Calculated properties

CsRbK2OBr2 (space group I4mm) / r²SCAN+rVV10 / ab-plane effective electron mass 0.40 m_e / effective electron mass in the c direction 0.44 m_e
BaZn2V2O8 (space group R-3) / DFT-r2SCAN / electron effective mass m* 7.60 m_e
V3O5F (space group Pm) / r²SCAN+U / conduction-band effective mass along a 1.1 m_e / electron effective mass along b 3.0 m_e / effective electron mass along c* 16 m_e
ZrPd5Pt6 (space group Immm) / DFT-r2SCAN / DOS(EF) 1.15 per eV per atom
ordered Na0.5Li0.5SnSe2 (space group Fmm2) / r²SCAN+rVV10 / formation energy -0.77 eV/atom
Mg2MnSnO6 (space group R3) / r²SCAN+U / Mn spin moment magnitude (with SOC) 2.66 Bohr magnetons / spin contribution to the total magnetic moment with SOC 3.00 μB per formula unit
Al2GeBr8 (space group C2/m) / r²SCAN+rVV10 shifted to the HSE06 gap / static refractive index n(0) 1.94 / ε_inf 3.77 / 589 nm refractive index 2.01 / Δn (long-wavelength limit) 0.093 / double refraction for 589 nm light 0.106 / Abbe's number 20
Cu2MgBr4 (space group I-42m) / r²SCAN+rVV10 / atomic volume 25.3 Å³/atom